According to r²SCAN+rVV10, CuGaTe2 (copper gallium ditelluride) (R3m) has a copper phonon band centre of 133 cm-1, a gallium phonon band centre of 151 cm-1 and a tellurium phonon band centre of 115 cm-1.

At the r²SCAN level, CaNbF6 (C2/m) shows a calcium phonon band centre of 237 cm-1, a niobium phonon band centre of 256 cm-1 and a fluorine phonon band centre of 238 cm-1.